Simulation summary

With PBEsol ΔSCF on r²SCAN geometries, we obtain for Ga on Ge's site next to Sb on Ge's site in diamond-cubic Ge (Fd-3m) (at the measured lattice, charge 0, atom: Sb with 1 Ga at 2.61 Å and 3 Ge at 2.61 Å, part of the defect) (remark: such values missed their lab check, which had only other elements; one k-point can split like atoms by about 0.3 eV) a Sb 3d core-level shift with respect to Sb_Ge in the +1 charge state of -0.42 eV.
Calculations on the P_Ge–Sb_Si pair in zinc blende Si0.5Ge0.5 (F-43m) (an ordered alloy, charge 0, atom: Sb with 3 Ge at 2.61 to 2.62 Å and 1 P at 3.24 Å, part of the defect) with HSE06 ΔSCF on r²SCAN geometries (remark: such values missed their lab check, which had only other elements; one k-point can split like atoms by about 0.3 eV) yield a Sb 3d core-level shift with respect to Sb_Si in the +1 charge state of -1.04 eV.